r2SCAN run on KH₄F₅ [I4₁/a, No. 88] finished: H–F nearest-neighbor distance = 0.97 Å, K–F nearest-neighbor distance = 2.72 Å